First-principles data

Formula	Symmetry	Case	Functional	Remark	¹⁸³W hyperfine tensor principal value of smallest magnitude [MHz]	Principal ¹⁸³W hyperfine coupling constant (second largest in magnitude) [MHz]	A(¹⁸³W) principal value (largest in magnitude) [MHz]
monoclinic HfO2	P2_1/c, #14	complex of C on the O site and W on the Hf site (C_O–W_Hf), charge +1, spin 1/2, on the O site with 4 Hf at a mean 2.20 Å, about C1 symmetry, nucleus: W with 6 O at 1.89 to 2.25 Å and 1 C at 1.91 Å, part of the defect, 1.91 Å from the atom with the most spin	HSE06 hybrid DFT	transition-metal guests' couplings missed their lab check; this charge is never the stable one; the PAW potential made test molecules' isotropic parts too large; the isotropic part lacks core polarization; in a test radical the isotropic part was over 25% off the all-electron value	-14.4	-23.4	-25.9